Formula & Symmetry & Theory & Result \\
\hline
Cu2As2O7 & C2/m & r²SCAN+U & oxygen 2p occupation number per atom 5.0; occupied O 2p band center relative to the valence band maximum -3.19 eV \\
MnZrB$_2$O$_6$ & R-3, rhombohedral & r²SCAN+U & d$_{NN}$(B–O) 1.38 Å; d$_{NN}$(Zr–O) 2.11 Å; d$_{NN}$(Mn–O) 2.22 Å \\
USe2Cl2 & C2/m & r²SCAN+rVV10 & ΔE to next VB (same spin) 0.00 eV \\
NaGaF4 & Pbcn & r²SCAN shifted to the HSE06 gap & absorption threshold for vertical transitions at α = 1 μm⁻¹ 7.99 eV; calculated absorption edge offset above E$_g$ 0.11 eV; absorption threshold for vertical transitions at α = 10 μm⁻¹ 8.97 eV; direct optical absorption coefficient α at λ = 589 nm 0.00 per μm; ideal solar cell efficiency η (thickness L = 0.5 μm, direct absorption) 0.0 % \\
intermetallic Ag$_2$Au$_2$Zn$_3$ & C2/m, monoclinic & DFT-r2SCAN & density of states at the Fermi energy 0.26 per eV per atom \\
PaMnGe$_2$O$_8$ & I-4m2, tetragonal & r²SCAN+U & percentage of solar radiation absorbed by an opaque slab 84 %; T$_{vis}$ of a 10 nm film 91 %; energy width ΔE of the hyperbolic window 0.00 eV; mean imaginary dielectric constant ε₂ due to interband transitions at wavelengths of 800 to 2500 nm 4.0 \\
calcium protactinium tungsten oxide (CaPaWO$_6$) & P-31c, trigonal & DFT-r2SCAN & formation enthalpy -3.1 eV atom⁻¹ \\
intermetallic Cr$_2$Rh$_9$Cu & P4/mmm, tetragonal & DFT-r2SCAN & cell volume per atom 13 Å³ per atom \\